First-principles data

At the r2SCAN+rVV10 level, the etch step (*O)3Si(OCH3) + HF(g) → (*O)3SiF + CH3OH(g) (HF replacing OCH3) on hydroxylated (101) face of α-cristobalite (SiO2) bearing 4.9 Q³ silanols per nm² (simulation cell of 1.63 nm²) (remark: not checked against measurements) shows a pre-reaction adsorption energy (negative = favorable) of -0.77 eV, a reaction energy from separated reactants to separated products of -0.28 eV, a reaction energy before product desorption (relative to isolated reactants) of -0.91 eV and an E_des of the gaseous product of 0.62 eV.
At the r2SCAN level, an In atom (with a share of the trapped electrons; neighbours O at 2.19, 2.24, 2.27, 2.29 and 2.40 Å; nearest metal In at 2.99 Å; 2.01 Å from the defect) at an O vacancy (charge 0; the missing O was bonded to 4 In; nearest metals In at 1.8 Å, In at 2.0 Å, In at 2.8 Å, In at 2.8 Å and In at 3.7 Å) in a-In-Zn-O (cation ratio In:Zn = 5:1) (remark: a learned potential made the glass; the structure isn't a minimum in HSE06; it may ionize in a larger cell; includes a lasting rearrangement of the glass) shows an additional s electron count in the atom's sphere compared with its defect-free value of 0.10.
According to scalar-relativistic LDA, a pair of neutral N and Ru atoms in vacuum (lowest electronic state found, relative to the separated-atom limit) (remark: not checked against measurements) has an E_int at R = 0.15 Å of 10098.7 eV, an E_int at R = 0.2 Å of 5937.2 eV, an E_int at R = 0.25 Å of 3732.6 eV, an E_int at R = 0.3 Å of 2437.3 eV, an E_int at R = 0.35 Å of 1651.7 eV and an E_int at R = 0.4 Å of 1160.3 eV.
At the transition-state theory on r2SCAN+rVV10 level, the reaction [CH3S]* + MoO2Cl2 → Cl* + [CH3S]MoO2Cl at a full inhibitor layer of methanethiol (bound by MeSH + OH* → CH3S* + H2O; 4.5 per nm²), less one molecule per cell, on a-Al2O3 with an OH site density of 7.2 sites/nm² (1.11 nm² surface unit cell, gas-phase pressure of 10 Pa) (remark: not checked against measurements; one patch of a glass that a learned potential made; the slab has a lower form; with estimated vibrations) shows an Arrhenius activation energy of the surface reaction starting from the adsorbed state at 400 °C of 1.12 eV, a log10 of the prefactor of the reaction from the adsorbed state in s⁻¹ at 400 °C of 13.7, a base-10 logarithm of the unimolecular rate constant from the adsorbed state in s⁻¹ at 400 °C of 5.3, a log10 of the back-reaction rate constant in s⁻¹ at 400 °C of 7.1 and a log10 of the reactive sticking coefficient at 400 °C of -3.6.
According to DD-r2SCAN, the (F_O + V_Zn) complex in ZnO (most stable geometry for each charge state) (remark: not checked against measurements) has a P_min (q = 0), lowest principal value of the elastic dipole tensor P_ij (P > 0 for expansion) of 3.9 eV, a P_2 (q = 0), elastic dipole tensor eigenvalue with P_1 ≤ P_2 ≤ P_3 (positive for expansion) of 4.3 eV and a highest principal component of the elastic dipole tensor, P_max (charge state 0, positive for expansion of the host) of 5.9 eV.
At the r2SCAN with HSE06 band edges + a hydrogenic model with r2SCAN's band mass level, interstitial Na in Zn2SnO4 in P4122 (remark: a lower state may be missing; the host's gap may be too narrow) shows a (0/+) donor level above the valence band of 3.24 eV and a (0/+) donor level below the conduction band of 0.03 eV.
According to ωB97M-V/SMD//B3LYP-D4 with no outer waters, the aqueous conversion of [Cu(C4H4O6)(H2O)3] (octahedral, doublet, ligand bound by 1 alcohol OH and 2 carboxyl O, protonated at alcohol O and coordinated alcohol O) to [Cu(C4H4O6)(H2O)2] (square pyramidal, doublet, ligand bound by 1 alcohol OH and 2 carboxyl O, protonated at alcohol O and coordinated alcohol O) (balanced by liquid water; ligand, in any protonation state: L-tartrate) (remark: not checked against measurements) has a standard free energy change ΔG° at 25 °C of 4.5 kJ mol⁻¹.
According to optB88-vdW//rev-vdW-DF2, the reaction TiF4* → TiF3* + F* on Si-terminated C54-TiSi2(111) precovered with 17.6 Ti per nm² (1.36 nm² cell) (remark: the same calculation in rev-vdW-DF2 missed its lab check on clean surfaces' barriers; the saddle has no imaginary mode on a rigid slab) has an energy of the activated complex relative to the reactant in the gas phase of -4.62 eV.
At the RPBE level, ScCu2 in I4/mmm (remark: not checked against measurements) shows a λ of 0.205, an electron–phonon transport coupling parameter λ_tr for current along a of 0.234, a λ_tr,c of 0.200 and a logarithmic average phonon frequency ω_log of 14.9 meV.
At the rev-vdW-DF2 level, CH3CHNCH3 adsorbed on Si-terminated MnP-type RhSi(011) (axes b < a < c) (remark: this method missed its lab check) shows an adsorption energy E_ads (negative = bound) of -1.58 eV and an E_form (ref. CH4(g), NH3(g), H2(g)) of 1.88 eV.
At the r2SCAN level, an O atom (bonded to 1 In and 2 Zn; 3.18 Å from the defect) at an O vacancy (charge 0; the missing O was bonded to 2 In and 2 Zn; nearest metals Zn at 1.8 Å, In at 1.9 Å, Zn at 2.2 Å, In at 2.5 Å and In at 2.9 Å) in amorphous In-Ga-Zn oxide (In:Ga:Zn = 2:1:2) (remark: such values missed their lab check; a learned potential made the glass; it may ionize in a larger cell) shows a C_Q(¹⁷O) of 2.32 MHz and an electric field gradient asymmetry parameter of 0.86.
At the r2SCAN level, interstitial oxygen impurity at an asymmetric coincidence boundary (Σ33, 33.6°) with (-2 -13 5)/(-3 -3 2) planes in bcc molybdenum (90 sites prescreened with a machine-learned potential, this one at rank 28 from the most stable, 0.72 solute atoms per square nanometre) (remark: not checked against measurements) shows a binding energy relative to the solute's most stable bulk Mo site, negative when bound of -2.07 eV.
At the transition-state theory on rev-vdW-DF2//r2SCAN+rVV10 level, the reaction SiMe3(NHSiMe3) → C6H18NSi2* + H* (by C-H scission; SiMe3(NHSiMe3) = hexamethyldisilazane) on bare W(110) surface (1.13 nm² surface unit cell, gas-phase pressure of 10 Pa) (remark: this method missed its lab check on sticking probabilities; assumes that the H is carried off) shows a log10(r_net / s⁻¹) per site at 150 °C, competing reactions neglected of 3.6, a log10(r_net / s⁻¹) per site at 250 °C, competing reactions neglected of 2.4, a log10(r_net / s⁻¹) per site at 350 °C, competing reactions neglected of 1.5 and a log10(r_net / s⁻¹) per site at 450 °C, competing reactions neglected of 0.9.
According to PBEsol + Boltzmann transport with a constant mean free path, LaBi in Fm-3m (r2SCAN structure) (remark: the same calculation in r2SCAN missed its lab check; without dispersion, so weakly bound layers or chains may lie too far apart; the mean Hall coefficient's sign depends on the scattering that is assumed) has an ordinary low-field Hall coefficient R_H at 295 K (negative for electrons) of -26.2 ×10⁻¹⁰ m³/C.
According to RPBE ΔSCF on r2SCAN+rVV10 geometries, an O atom (bonded to C, and to Ru of the surface; one of 3 alike) of intact adsorbed tricarbonyl(1,3-cyclohexadiene)ruthenium on clean RuAl(110) surface (surface concentration Γ = 1.00 nm⁻²) (remark: its lab check passed, but had no case like this) has an O 1s binding energy (referenced to the Fermi level, calibrated to one measured line) of 530.94 eV.
According to optB88-vdW//rev-vdW-DF2, Cl* on Ir(111) with 5.8 pre-adsorbed O* per nm² (in-plane cell area 1.03 nm²) (remark: the same calculation in rev-vdW-DF2 missed its lab check on clean surfaces) has an adsorption energy E_ads (negative = bound) of -2.92 eV and a shift in adsorption energy vs. the clean surface (positive if weaker) of 0.20 eV.